First-principles data

r2SCAN's bands with HSE06+D3's correction to the gap (with spin-orbit coupling) run on InSiS3 (#162), temperature: 300, carriers: electrons, doping: 19 finished: theoretical band gap with SOC = 2.15 eV
r2SCANh run on Bi16Sc15AsO48 (#146) finished: theoretical band gap with SOC = 2.77 eV, density = 7.27 g/cc, energy above the convex hull of competing phases = 57 meV atom⁻¹
r2SCANh run on La17TmBi6O36 (#1) (remark: 4f levels left out) finished: theoretical band gap with SOC = 3.50 eV
HSE run on Lu31AlO32(O2)16 (#8) finished: theoretical band gap with SOC = 5.66 eV